Simulation summary

## Al-terminated Al$_3$Ta(110) with one Al atom in the surface plane replaced by Si
r2SCAN+rVV10 on rescaled rev-vdW-DF2 geometries results
remark: the same calculation in rev-vdW-DF2 missed its lab check on pure metals
reaction energy ΔE for host + Si(s) → Si-substituted host + Al(s): 0.02 eV
solute segregation energy (zero at the corresponding site 5.3 Å deep, negative where this site is more stable): -0.28 eV

## δ-Ni$_2$Si(100) slab in which one Ni atom 3.8 Å below the Ni-terminated surface is replaced by W, axes b < a < c
BEEF-vdW on rescaled rev-vdW-DF2 geometries results
remark: the same calculation in rev-vdW-DF2 missed its lab check on pure metals; the clean slab may be magnetic
formation energy of substitutional W on the Ni site, referenced to solid W and ferromagnetic solid Ni: 1.79 eV